Ge-doped 3C-SiC (F-43m) with 6.25% of the C sites substituted (3.0×10²¹ cm⁻³), periodic dopants in charge state q = 0, undoped lattice parameters from r2SCAN, w/o SOC by r2SCAN (remark: not checked against measurements) => mean energy of the Ge p level in the valence band (above the valence band edge) -0.68 eV, bottom of the Ge p level in the valence band (above the valence band edge) -1.06 eV, top of the Ge p level in the valence band (above the valence band edge) -0.27 eV, filling of the Ge p level in the valence band 100 %, share on Ge of the Ge p level in the valence band 30 %